Simulation summary

With HSE06, we obtain for SrLa₂ (101̄0) [P3̄m1, no. 164] (slab thickness = 9.8 Å) (remark: doubtful: it includes the strain energy of another functional's geometry) a surface energy of 0.64 J/m2.

With MACE-MPA-0 (machine-learned potential), we obtain for KNaPH [P3m1, no. 156] a volume of 22.9 Å³/atom.

With r²SCAN, we obtain for a substitutional Zn impurity at the Mn site in V₆MnIn [Pm3̄, no. 200] (1/4 substitution) a substitution energy of -0.21 eV.

With vdW-DF, we obtain for PtNi₆Zn₂ (100) [C2/m, no. 12] (slab thickness = 7.6 Å) (remark: doubtful: it includes the strain energy of another functional's geometry) a surface energy of 1.98 J/m2.

Calculations on Nb₃WC₄ (112̄0) [R3̄m, no. 166] (slab thickness = 7.8 Å) with HSE12 yield a work function of 3.93 eV.

With r²SCAN, we obtain for a substitutional Ga impurity at the Sc site (site 1 of 3) in ordered YSc₁.₅In₀.₅N₃ [Pm, no. 6] (1/6 substitution) a lattice constant a of 4.730 Å, a lattice constant b of 4.654 Å, a lattice constant c of 7.303 Å, a mean distance from the doped site to its 6 nearest neighbours of 2.344 Å and a change in volume per atom of -0.485 %.

Calculations on Si substituting for Sb in Y2Sb [I4/mmm] (1 in 10) with r²SCAN yield a lattice constant a of 4.440 Å, a lattice constant c of 16.91 Å, a mean distance from the doped site to its 9 nearest neighbours of 3.090 Å and a change in volume per atom of -0.918 %.

With BLYP, we obtain for Ti₄In₂C (001) [I4₁/amd, no. 141] (slab thickness = 19.1 Å) a work function of 3.68 eV.

With r2SCAN+rVV10, we obtain for a neutral missing S atom (next to 2 Re and 1 V) in V₂ReMoS₈ [Pmm2, no. 25] (supercell size: 24 atoms) a density of states within about 0.4 eV of the Fermi level of 0.369 states/eV per atom.

Calculations on a neutral missing As atom (next to 3 Al and 1 Ga) in GaAl₅As₆ [P2, no. 3] (vs. pure elements, 24 atoms/cell) with r²SCAN yield a defect formation energy of 4.32 eV.

Calculations on Sc₄As₃Se [Pm3̄m, no. 221] with HSE06 yield a bulk modulus of 94 GPa.

Calculations on Pt₂AuCu [P6₃/mmc, no. 194] with PET-MAD-S 1.6 (machine-learned potential) yield a shear modulus (Hill average) of 61.12 GPa, a Young's modulus (Hill average) of 166.1 GPa, an elastic constant C11 of 319.9 GPa, an elastic constant C12 of 152.9 GPa, an elastic constant C13 of 141.3 GPa and an elastic constant C33 of 266.7 GPa.

Calculations on a neutral missing P atom (site 2 of 2) in Cd₂P₂O₇ [P1̄, no. 2] (supercell size: 44 atoms) with PBEsol (remark: doubtful: the cell isn't fully relaxed) yield a net spin moment of the cell of 3 μB and a largest spin moment on one atom of 0.832 μB.

With HSE06, we obtain for neutral antisite B on the N sublattice in Y₂CoNiB₂N₂ [P4̄m2, no. 115] (supercell size: 32 atoms) a density of states within about 0.4 eV of the Fermi level of 0.209 states/eV per atom.

With r²SCAN, we obtain for a substitutional Pb impurity at the Bi site in Pd₃AuBi₂Sb₆ [R3̄, no. 148] (1/8 substitution) a substitution energy of 0.06 eV.

With TM, we obtain for ZrCd3 [Pm-3m] a density of states within about 0.2 eV of the Fermi level of 0.812 states/eV per atom and a mean Fermi velocity of 3.909 10⁵ m/s.